a single layer of SnS-type PbGeSSe with Ge and Se in the upper sublayer and Pb and S in the lower sublayer (polar displacement along the zigzag axis, polar-form lattice) was studied in LDA (remark: not checked against measurements), where its energy difference ΔE relative to the polar phase equals 13.88 meV per 4-atom cell.
Within LDA, a single layer of SnS-type SnSiSeTe with Si and Se in the upper sublayer and Sn and Te in the lower sublayer (polar displacement along the cell diagonal, own relaxed lattice) (remark: not checked against measurements; the gap closes away from the polar form, so it's sensitive to the k-mesh) is found to have an energy difference ΔE relative to the polar phase of 39.92 meV per 4-atom cell.
an SnS-type monolayer of Ge2STe (Ge and S above, Ge and Te below) (in a form that is relaxed from a start with the two planes slid opposite ways, and the metals close together between the chalcogens, on the polar form's lattice) was studied in LDA (remark: not checked against measurements; the gap closes away from the polar form, so it's sensitive to the k-mesh), where its energy difference ΔE relative to the polar phase equals -32.23 meV per 4-atom cell.